First-principles data

InGa2AlSe6 in Cm by DFT (PBE) -> conduction-band effective mass 0.16 m_0
ZrSiC2 in P3m1, uniaxially strained by +3% along [1-100] by DFT (PBE) -> mean strain normal to the load axis -0.692 %
CoCu3Al5 in P2/m by SevenNet-0 (machine-learned potential) -> formation energy from the elements -0.03 eV/atom
HgZnSiSe2S2 in P-4, biaxially strained by +3% in the (110) plane by optB86b-vdW -> calculated band gap 0.87 eV
Sn7C4Ge3 in R3m, at a pressure of 3 GPa by DFT (PBE) -> mean atomic volume 21.0 Å³/atom
VWSSe3 in P3m1 by DFT-LDA -> D(E) averaged from about 0.2 eV below to about 0.2 eV above E_F 0.582 states/eV per atom, largest atomic spin magnetic moment 0.001 Bohr magnetons
La2RuMnO6 in Fm-3m by DFT-LDA -> net spin moment 0.39 μB per atom
HgSiBi2 in P3m1, at a pressure of 1.5 GPa by DFT (PBEsol) -> lattice parameter a 4.492 Å, unit-cell edge length c 7.496 Å, D_calc 8.199 g cm⁻³, mean nearest-neighbour distance 2.709 Å, shortest Hg nearest-neighbour distance 2.782 Å, d_max from Hg to its first coordination shell 2.868 Å
rutile titania, under biaxial strain of -3% in the (001) plane, other dimensions fixed by DFT (PBEsol) -> wavenumber of the lowest-lying optical phonon at the Brillouin zone centre (negative if imaginary) 51.74 cm^-1
aluminium antimonide, biaxially strained by +4.5% in the (111) plane by DFT (PBE) -> strain-induced change in total energy 38.69 meV atom⁻¹, direction-averaged in-plane stress σ_ip (positive for tension) 4.188 GPa
CuAgInGaO4 in P3m1 by DFT (PBEsol) -> electronic density of states at the Fermi level N(E_F) 0.048 states/eV per atom
Sr2HfRuO6 in C2/m, +1% biaxial strain in the (100) plane, other dimensions held by DFT (PBE) -> net spin moment 0.20 μB per atom